First-principles data

| Compound | Symmetry | Case | Theory | Remark | Result |
|---|---|---|---|---|---|
| tetragonal ScHf2CN2 (001) | P4/nmm, #129 | slab: large | RPBE | - | DFT (RPBE) adsorption energy for H* 0.12 eV |
| Ca4ThGe3 | P-31m | (11-22) surface | r2SCAN meta-GGA | - | electron work function 3.2 eV |
| triclinic GdIn16VAs6Se36 | P1, #1 | - | r2SCAN+rVV10 | - | average volume per atom 27 Å3/atom |
| tetragonal cesium gold iodide (Cs3AuI2) | P4/mmm, #123 | - | r2SCAN+rVV10, without spin-orbit coupling, averaged at 300 K, over all directions | - | average effective mass of holes 0.91 m₀ |
| monoclinic yttrium rhodium selenide (Y6RhSe5) | C2/m, #12 | (131) facet | r2SCAN meta-GGA | - | electron work function 2.9 eV |
| monoclinic CsHf6O11N | C2/c, #15 | - | r2SCAN meta-GGA | - | magnetic moment per atom 0.0 μB per atom |
| monoclinic Na2Se2O5 | P21/m, #11 | - | r2SCAN meta-GGA | - | theoretical band gap 3.1 eV |
| rhombohedral Li-Rh-Pd-In compound Li3Rh3Pd2In2 (11-20) | R-3m, #166 | - | RPBE | on (11−20), C next to Rh, O to Li, Pd and Rh | RPBE energy of CO2 fragments coadsorbed on neighboring sites -0.78 eV |
| monoclinic Ag23GaBAs7S32 | Cm, #8 | - | r2SCANh | - | formation energy per atom -0.2 eV atom⁻¹ |
| orthorhombic zirconium gallium silicide (Zr5Ga4Si) | Cmcm, #63 | - | r2SCAN meta-GGA | - | magnetic moment per atom 0.0 μB per atom |
| rhombohedral magnesium nickel manganese oxide (MgNiMn3O8) | R-3m, #166 | ion: Cu, by: interstitial, directions: 1 | a learned potential (on structures that it relaxed and DFT didn't) | - | MLIP migration barrier of interstitial Cu along the lowest-energy path 1.53 eV |
| rhombohedral Bi2Se3 | - | - | rev-vdW-DF2 | - | magnetic moment per atom 0.0 μB per atom |